1. gamma-Na2MoO4: GLLB-SC calculated Eg,dir − Eg (GLLB-SC) 0.01 eV